Simulation summary

Calculations on the (100) surface of RuNbO4 (P-421m) (4.8 Å film) with SG4 yield a work function of 5.7 eV.

With HISS, we obtain for the (10-10) surface of SnAs (P63/mmc) (10.3 Å film) a work function of 5.0 eV.

Calculations on a slab model of the (101) surface of Ti₃Mo₂Zn (≈9-Å-thick layer, film plane {310} in the underlying cubic frame) with r2SCAN yield a work function of 3.4 eV.

Calculations on the (110) surface plane of cubic CrMn₂Si (Fm-3m, no. 225) (slab thickness = 5.9 Å) with LDA (remark: doubtful) yield a work function of 4.9 eV.

Calculations on the (110) surface of SrGaBi (Pnma) (8.4 Å film) with vdW-DF3-opt1 yield a work function of 3.6 eV.

Calculations on the (100) surface plane of tetragonal LaRhPdSbAs (P4/nmm, no. 129) (slab thickness = 4.5 Å) with TASK yield a work function of 3.5 eV.

Calculations on the (100) surface plane of tetragonal YMn₂Si₂ (I4/mmm, no. 139) (slab thickness = 5.8 Å) with PBEsol yield a work function of 4.2 eV.

With r2SCAN, we obtain for the (010) surface plane of monoclinic Ta₂W₄Mo (Cm, no. 8) (slab thickness = 11.2 Å) a work function of 4.7 eV.

Calculations on a slab model of the (100) surface of Zr₂AlSi₂ (with a thickness of about 8 Å, orientation given in the ordered crystal's own axes) with MS-PBEl yield a work function of 4.1 eV.

Calculations on the (110) surface plane of tetragonal Nb₃In (P4/mmm, no. 123) (slab thickness = 12.0 Å) with HSE12s yield a work function of 4.7 eV.

Calculations on the (100) surface plane of tetragonal BaZrIr (P4/nmm, no. 129) (slab thickness = 7.0 Å) with HSE06 yield a work function of 2.7 eV.

Calculations on a slab model of the (100) surface of YMn₂GeSi (around 8 angstroms thick, outermost manganese swapped out for rhenium) with AM05 yield a work function of 4.2 eV.

With rVV10, we obtain for a freestanding sheet of orthorhombic TaMoS₄ (Pmma, no. 51) (3L) a work function of 6.1 eV.

With r2SCAN, we obtain for the (11-20) surface of CoNi3 (P-6m2) (7.4 Å film) a work function of 4.3 eV.

With r2SCAN+SOC, we obtain for the (100) surface plane of tetragonal Y₅AsSb₄ (I4/mmm, no. 139) (slab thickness = 8.6 Å) a work function of 3.9 eV.

With r2SCAN, we obtain for the (100) surface plane of monoclinic WTi₃Mo₂C₆ (C2/m, no. 12) (slab thickness = 9.2 Å) a work function of 3.9 eV.

With PBEsol, we obtain for the (010) surface plane of orthorhombic HfTi₂N₂ (Immm, no. 71) (slab thickness = 4.1 Å) a work function of 3.0 eV.

Calculations on the (100) surface plane of tetragonal TbNi₂B₂C (I4/mmm, no. 139) (slab thickness = 3.5 Å) with HSE06 yield a work function of 4.3 eV.

Calculations on a sheet of TiMoSeTe3 (C2/m) (1 layer) with r2SCAN+rVV10 (remark: doubtful) yield a work function of 5.2 eV.

Calculations on the (101) surface plane of tetragonal Ta₄Pt₅Zn (P4/mmm, no. 123) (slab thickness = 5.6 Å) with r2SCAN yield a work function of 4.5 eV.

Calculations on the (100) surface plane of orthorhombic InAlAsSb (Pmmn, no. 59) (slab thickness = 17.5 Å) with LDA yield a work function of 4.3 eV.

Calculations on the (010) surface plane of monoclinic HfTa₂MoC₄ (C2/m, no. 12) (slab thickness = 6.3 Å) with r2SCAN yield a work function of 4.0 eV.

With r2SCAN+SOC, we obtain for the (010) surface plane of monoclinic Ca₃Au₉Sn₂ (C2/m, no. 12) (slab thickness = 10.4 Å) a work function of 4.6 eV.

Calculations on a slab model of the (110) surface of ErZn (around 7 angstroms thick, outermost erbium swapped out for lanthanum) with PBEsol yield a work function of 3.2 eV.

With HSE06, we obtain for the (001) surface plane of orthorhombic Sc₅TiIn₆ (Immm, no. 71) (slab thickness = 13.3 Å) a work function of 3.9 eV.

Calculations on the (010) surface of NiTi (Pnma) (8.1 Å film) with HSE06 yield a work function of 4.4 eV.

With WC, we obtain for a slab model of the (110) surface of NiFe (~9 Å thick ({100} of the parent cubic lattice), outermost Fe replaced by Ru) a work function of 5.0 eV.

With r2SCAN, we obtain for the (110) surface plane of tetragonal RhCo (I4₁/amd, no. 141) (slab thickness = 9.0 Å) a work function of 4.4 eV.

With HSE06, we obtain for the (11-20) surface plane of rhombohedral CuAl₄ (R-3m, no. 166) (slab thickness = 11.2 Å) a work function of 4.2 eV.

With vdW-DF3-opt2, we obtain for the (100) surface plane of tetragonal RuIn₃ (P4₂/mnm, no. 136) (slab thickness = 10.5 Å) a work function of 4.3 eV.

Calculations on the (11-20) surface plane of trigonal Al₂C (P-3m1, no. 164) (slab thickness = 6.2 Å) with PBEsol yield a work function of 4.5 eV.

With PBEsol, we obtain for the (100) surface plane of tetragonal SrMgAgSn₂ (I-4m2, no. 119) (slab thickness = 11.5 Å) a work function of 3.7 eV.